crystal  symmetry  case  theory  V/N [Å3/atom]
ScIrGa$_2$  No. 63  -1.5% uniaxial strain parallel to [010]  r²SCAN  16.6